Computed values

Within rev-vdW-DF2, the band of the O-H stretch of OH bonded to Si (one mode per cell) at the reacting site after the step O-HfCl3* + iPrOH → O-HfCl2(OiPr)* + HCl (earlier: HfCl4 binds at O-H and loses Cl as HCl) on alpha-cristobalite SiO2 (101) surface carrying 4.9 × 10¹⁴ single silanols/cm² (1.6 nm² surface cell) (remark: not checked against measurements; the product may have lower forms) is found to have an infrared intensity (per cell, field normal to the surface) of 2.1 km/mol. Within rev-vdW-DF2, the band of the Mo-N stretch of N bonded to Mo and Si (mixed with the Si-N stretch of N bonded to Mo and Si; twist of NH2 bonded to two Si; one mode per cell) at the reacting site before the step N-MoF5* + N2H4 → N-MoF4(NHNH2)* + HF (earlier: MoF6 binds at N-H and loses F as HF; one surface proton had also moved) on β-Si3N4(0001) with NH2 and NH coverages of 6.0 and 6.0 nm⁻² (1.5 nm² surface cell) (remark: not checked against measurements) is found to have an infrared intensity (per cell, field normal to the surface) of 220 km/mol. Within r2SCAN+rVV10, the band of the O-H stretch of weakly hydrogen-bonded OH bonded to Si (one mode per cell) at the reacting site after the step O-H* + HfCl4 → O-HfCl3* + HCl on Si(111)–OH at 100% coverage of the Si atop sites (1.2 nm² surface cell) (remark: not checked against measurements; an idealized termination; the product may have lower forms) is found to have an infrared intensity (per cell, field normal to the surface) of 130 km/mol.